Simulation summary

At the r²SCAN level, the monoclinic Au3RuLa4 (100) surface (Pm) (top layer half a layer of LaAu, then Au) shows an E_vac − EF of 2.8 eV.
According to r²SCAN, the (0001) surface of LaRu3Si2 (P6/mmm) (ending in half a plane of Ru over LaSi2) has an E_vac − EF of 3.8 eV.
At the r²SCAN level, the tetragonal CuPtNiHf (101) surface (I-4m2) (top layer half a layer of Ni, then Cu) shows an E_vac − EF of 4.5 eV.
According to r²SCAN, the (001) surface of SrMgPd (Pnma) (ending in Sr over Pd) has an E_vac − EF of 2.5 eV.
At the r²SCAN level, the 14H-SiC (10-11) surface (P3m1) (top layer Si (out of Si2C2), then SiC (out of Si3C3), C (out of SiC), Si (out of SiC), Si2C2 (out of Si3C3) and Si2C2) shows an E_vac − EF of 4.8 eV. Measurements on SiC (phase not stated) find a work function of 3.5 eV (apparent (Richardson) work function, thermionic emission).
According to r²SCAN, the Heusler AlCu2Sc (111) surface (top layer Sc, then Cu) has an E_vac − EF of 2.7 eV.
According to r²SCAN, the tetragonal MgLaGe (101) surface (P4/nmm) (top layer La, then Mg) has an E_vac − EF of 2.5 eV.
According to r2SCAN+rVV10, the (100) surface of Ba6Sn2NF (Fm-3m) (ending in Ba4NF over BaSn2) has an E_vac − EF of 2.6 eV.
At the r²SCAN level, the hexagonal InPd2La (0001) surface (P6_3/mmc) (top layer Pd, then In) shows an E_vac − EF of 4.3 eV.
According to r²SCAN, the orthorhombic GaGd (010) surface (Cmcm) (top layer Gd, then Ga) has an E_vac − EF of 2.8 eV.
According to r²SCAN, the V5SiB2 T2 phase (101) surface (top layer half a layer of V, then V and B) has an E_vac − EF of 3.7 eV.
According to r²SCAN, the (001) surface of W3O7(PO4) (P212121) (ending in O over WO, O, O and WO) has an E_vac − EF of 6.3 eV.
According to r²SCAN, the perovskite-type Rh3CeB (111) surface (top layer B, then CeRh3) has an E_vac − EF of 4.2 eV.
According to r2SCAN+rVV10, the hexagonal La5Sb3 (10-10) surface (P6_3/mcm) (top layer La, then La and Sb) has an E_vac − EF of 2.9 eV.
According to r²SCAN, the (11-20) surface of ScIr3B4 (P63/m) (ending in B over Ir) has an E_vac − EF of 4.9 eV.
According to r²SCAN, the (111) surface of MnCoRhGa (F-43m) (ending in Mn over Rh) has an E_vac − EF of 4.0 eV.
According to r²SCAN, the tetragonal Th2Ge (110) surface (I4/mcm) (top layer 2 Th, then Th) has an E_vac − EF of 2.7 eV.
At the r2SCAN+rVV10 level, the orthorhombic BiAu2Sr2 (110) surface (Cmmm) (top layer Sr, then Au) shows an E_vac − EF of 2.6 eV.
According to r²SCAN, the orthorhombic CuRh2Y2Si3 (100) surface (Amm2) (top layer YRhSi2, then YRhCuSi) has an E_vac − EF of 4.2 eV.
According to r²SCAN, the cubic AlMoFe2 (111) surface (Fm-3m) (top layer Al, then Fe) has an E_vac − EF of 4.1 eV.
At the r²SCAN level, the orthorhombic Ir3B2 (011) surface (Imma) (top layer Ir, then IrB) shows an E_vac − EF of 5.1 eV.
At the r²SCAN level, the hexagonal Al3IrY10 (10-11) surface (P6_3/mmc) (top layer 2 Y, then 2 Y and 3 Y) shows an E_vac − EF of 2.9 eV.
According to r²SCAN, the monoclinic SnIn4Co2Zr4 (100) surface (P2/m) (top layer In, then Zr) has an E_vac − EF of 4.6 eV.
According to r²SCAN, the (101) surface of LaCu (Pnma) (ending in La over La and Cu) has an E_vac − EF of 2.4 eV.